| formula | symmetry | theory | result |
|---|---|---|---|
| ZrSc4N5 | #87 | r2SCAN | density 4.93 g/cm³; signed distance to the hull of all other phases (positive above) -1 meV per atom; cohesive energy of the solid 6.74 eV atom⁻¹; DOS at the Fermi level 0.15 per eV per atom |
| SnNi8Zn7O16 | #166 | r2SCAN+U | density 6.87 g/cm³; signed distance to the hull of all other phases (positive above) 166 meV per atom |